DFT results

crystal	system	functional	remark	shortest bond length Mo-Mo [Å]	longest bond length Mo-Mo [Å]	bond length Mo-Si (to the adsorbate) [Å]
bare Mo(110)	surface Mo atom (bonded to 10 Mo, and to 2 Si of the adsorbate; 0.2 Å above the adsorbate-free surface's top heavy atom) beside the adsorbed product of the step Si2H6 → SiH3* + SiH3*, coverage 0.89 per nm²	r²SCAN+rVV10	the product may have lower forms	2.74	3.20	2.51